MACE-MPA-0 (machine-learned potential) gives pyrochlore Lu2Ti2O7 (Fd-3m) a formation energy of -3.51 eV/atom.